1. low-density amorphous InGaZnO₄ (5.24 g/cm³), O atom (bonded to 1 In, 1 Ga and 1 Zn; 3.97 Å from the defect) at interstitial H (charge -1; as a hydroxyl; nearest metals Zn at 2.5 Å, In at 2.7 Å, Zn at 2.7 Å, Ga at 3.0 Å and Zn at 3.2 Å): HSE06 on r²SCAN geometries (remark: such values missed their lab check; a learned potential made the glass; metals trap two of the electrons, and in HSE06 such forms are almost never as stable as charge +1; includes a lasting rearrangement of the glass; the sign means little, as η is near 1) ¹⁷O quadrupole coupling C_Q (eQV_zz/h) 4.66 MHz
2. amorphous 1:3:6 indium-gallium-zinc oxide, O atom (bonded to 4 Zn; 3.03 Å from the defect) at an O vacancy holding two H (charge +2; as one H on metal and a hydroxyl; the missing O was bonded to 1 Ga and 3 Zn; nearest metals Ga at 1.7 Å, Zn at 2.0 Å, Zn at 2.1 Å, Zn at 2.4 Å and Ga at 3.3 Å): r2SCAN (remark: such values missed their lab check; a learned potential made the glass; includes a lasting rearrangement of the glass) ¹⁷O quadrupole coupling C_Q (eQV_zz/h) -2.93 MHz, quadrupolar asymmetry parameter η_Q 0.52
3. amorphous 3:1:1 indium-gallium-zinc oxide, O atom (of a hydroxyl; neighbours Zn at 1.97 Å (which has 4 O), Ga at 2.07 Å (5 O), Ga at 2.11 Å (5 O); H at 0.978 Å; 0.98 Å from the defect) at an O vacancy holding two H (charge +2; as one H on metal and a hydroxyl; the missing O was bonded to 1 In and 3 Zn; nearest metals In at 2.0 Å, Zn at 2.1 Å, Zn at 2.3 Å, Zn at 2.8 Å and Zn at 3.1 Å): LAK on r²SCAN geometries (remark: such values missed their lab check; a learned potential made the glass) ¹⁷O quadrupole coupling C_Q (eQV_zz/h) -6.36 MHz, quadrupolar asymmetry parameter η_Q 0.41
4. a-Ga-Zn-O (cation ratio Ga:Zn = 2:1), O atom (neighbours Zn at 1.95 Å (which has 4 O), Zn at 1.98 Å (4 O), Zn at 2.09 Å (3 O), Zn at 2.09 Å (5 O); 2.67 Å from the defect) at interstitial H (charge -1; as H on metal; nearest metals Zn at 1.7 Å, Zn at 1.8 Å, Zn at 1.9 Å, Ga at 3.1 Å and Ga at 3.5 Å): r2SCAN (remark: such values missed their lab check; a learned potential made the glass; usually not the lowest form at this charge; includes a lasting rearrangement of the glass) ¹⁷O quadrupole coupling C_Q (eQV_zz/h) 3.02 MHz, quadrupolar asymmetry parameter η_Q 0.54
5. amorphous 1:3:2 indium-gallium-zinc oxide, O atom (neighbours Ga at 1.75 Å (which has 3 O), Ga at 1.86 Å (4 O); 2.83 Å from the defect) at an O vacancy holding one H (charge +1; as H on metal; the missing O was bonded to 2 Ga and 1 Zn; nearest metals Ga at 1.9 Å, Zn at 1.9 Å, Ga at 2.4 Å, Ga at 3.7 Å and Zn at 3.9 Å): HSE06 on r²SCAN geometries (remark: such values missed their lab check; a learned potential made the glass) ¹⁷O quadrupole coupling C_Q (eQV_zz/h) -5.97 MHz, quadrupolar asymmetry parameter η_Q 0.84
6. amorphous In-Ga-Zn oxide (In:Ga:Zn = 10:1:1), O atom (bonded to 2 In and 1 Ga; 3.22 Å from the defect) at interstitial H (charge +1; as a hydroxyl; nearest metals In at 2.5 Å, In at 2.7 Å, Zn at 2.7 Å, In at 2.9 Å and In at 3.1 Å): r2SCAN (remark: such values missed their lab check; a learned potential made the glass) ¹⁷O quadrupole coupling C_Q (eQV_zz/h) 4.60 MHz, quadrupolar asymmetry parameter η_Q 0.59
7. a-In-Zn-O (cation ratio In:Zn = 2:1), O atom (bonded to 3 In and 1 Zn; 3.26 Å from the defect) at an O vacancy holding one H (charge +1; as H on metal; the missing O was bonded to 3 In; nearest metals In at 2.0 Å, In at 2.1 Å, In at 2.8 Å, In at 3.3 Å and In at 3.7 Å): r2SCAN (remark: such values missed their lab check; a learned potential made the glass; the sign means little, as η is near 1) ¹⁷O quadrupole coupling C_Q (eQV_zz/h) 2.96 MHz, quadrupolar asymmetry parameter η_Q 0.94
8. non-crystalline In₂O₃, O atom (bonded to 4 In; 2.53 Å from the defect) at interstitial H (charge -1; as a hydroxyl; nearest metals In at 2.5 Å, In at 2.5 Å, In at 2.6 Å, In at 2.8 Å and In at 2.8 Å): LAK on r²SCAN geometries (remark: such values missed their lab check; a learned potential made the glass; it may ionize in a larger cell; metals trap two of the electrons, and in HSE06 such forms are almost never as stable as charge +1; includes a lasting rearrangement of the glass) ¹⁷O quadrupole coupling C_Q (eQV_zz/h) 1.63 MHz
9. amorphous In-Ga-Zn oxide (In:Ga:Zn = 2:3:1), O atom (bonded to 2 In and 1 Ga; 3.16 Å from the defect) at interstitial H (charge -1; as a hydroxyl; nearest metals Zn at 2.4 Å, In at 2.5 Å, In at 2.5 Å, In at 2.6 Å and In at 2.9 Å): LAK on r²SCAN geometries (remark: such values missed their lab check; a learned potential made the glass; metals trap two of the electrons, and in HSE06 such forms are almost never as stable as charge +1; includes a lasting rearrangement of the glass) ¹⁷O quadrupole coupling C_Q (eQV_zz/h) 5.51 MHz
10. amorphous In-Ga-Zn oxide (In:Ga:Zn = 4:1:1), O atom (bonded to 4 In; 2.72 Å from the defect) at an O vacancy holding one H (charge +1; as H on metal; the missing O was bonded to 3 In and 1 Ga; nearest metals In at 2.2 Å, In at 2.3 Å, Zn at 2.8 Å, In at 2.8 Å and Ga at 3.3 Å): HSE06 on r²SCAN geometries (remark: such values missed their lab check; a learned potential made the glass) ¹⁷O quadrupole coupling C_Q (eQV_zz/h) 2.30 MHz
11. amorphous In-Zn oxide (In:Zn = 1:2), O atom (bonded to 4 In at 2.11 to 2.32 Å), defect-free, quenched sample 1: HSE06 on r²SCAN geometries (remark: such values missed their lab check; a learned potential made the glass) ¹⁷O quadrupole coupling C_Q (eQV_zz/h) -2.14 MHz
12. amorphous 2:2:1 indium-gallium-zinc oxide, O atom (bonded to 2 In and 1 Ga at 1.91 to 2.11 Å), defect-free, melt-quenched sample 6: LAK on r²SCAN geometries (remark: such values missed their lab check; a learned potential made the glass) ¹⁷O quadrupole coupling C_Q (eQV_zz/h) 4.79 MHz